Computed values

WSi₂N₄ monolayer in contact with Au(100) was studied in r2SCAN+rVV10, where its energy per unit area to separate the interface into unrelaxed slabs equals 0.487 J m⁻², its vertical distance between the monolayer and the surface equals 3.114 Å, its WF of the contact equals 5.141 eV and its change in vacuum level upon adsorption of the 2D material equals -0.786 eV.

h-BN monolayer in contact with Sn(101) was studied in r2SCAN+rVV10, where its energy per unit area to separate the interface into unrelaxed slabs equals 0.277 J m⁻², its vertical distance between the monolayer and the surface equals 3.55 Å, its WF of the contact equals 4.130 eV and its change in vacuum level upon adsorption of the 2D material equals -0.370 eV.

Within r2SCAN+rVV10, ZrS₂ monolayer in contact with Pd(110) is found to have an energy per unit area to separate the interface into unrelaxed slabs of 1.766 J m⁻², a vertical distance between the monolayer and the surface of 1.785 Å, a WF of the contact of 4.855 eV and a change in vacuum level upon adsorption of the 2D material of 0.545 eV.

h-BN monolayer in contact with PtTe was studied in r2SCAN+rVV10, where its energy per unit area to separate the interface into unrelaxed slabs equals 0.265 J m⁻², its vertical distance between the monolayer and the surface equals 3.607 Å, its WF of the contact equals 4.761 eV and its change in vacuum level upon adsorption of the 2D material equals -0.230 eV.

MoSi₂N₄ monolayer in contact with TiN(100) was studied in r2SCAN+rVV10, where its energy per unit area to separate the interface into unrelaxed slabs equals 0.519 J m⁻², its vertical distance between the monolayer and the surface equals 3.078 Å, its WF of the contact equals 2.814 eV and its change in vacuum level upon adsorption of the 2D material equals 0.628 eV.

PtSe₂ monolayer in contact with Sn(100) was studied in r2SCAN+rVV10, where its energy per unit area to separate the interface into unrelaxed slabs equals 0.492 J m⁻², its vertical distance between the monolayer and the surface equals 2.977 Å, its WF of the contact equals 4.163 eV and its change in vacuum level upon adsorption of the 2D material equals 0.629 eV.

SnS monolayer in contact with Pd(110) was studied in r2SCAN+rVV10 (remark: the sheet didn't stay whole), where its energy per unit area to separate the interface into unrelaxed slabs equals 2.847 J m⁻², its vertical distance between the monolayer and the surface equals 1.388 Å, its WF of the contact equals 4.866 eV and its change in vacuum level upon adsorption of the 2D material equals -0.836 eV.